1. trigonal Cd1 Mg1 S1 Se1 in P3m1, #156, external pressure of 6 GPa: GW (G0W0 from PBE) theoretical lowest direct bandgap 3.209 eV
2. trigonal Pd1 Sb2 Zn1 in P-3m1, #164: DFT-PBEsol density of states within about 0.2 eV of the Fermi energy 0.384 states/eV per atom, average Fermi velocity 6.781 10⁵ m/s, G_VRH 29.23 GPa, polycrystalline Young's modulus (Hill) 78.76 GPa, elastic tensor component C11 120.7 GPa, elastic tensor component C12 77.10 GPa
3. orthorhombic In2 Mn3 Ti6 Tl1 in Cmmm, #65: DFT-HSE06 density of states within about 0.4 eV of the Fermi energy 0.350 states/eV per atom
4. rhombohedral As5 Ga2 In3 in R3m, #160: B1WC theoretical band gap 0.36 eV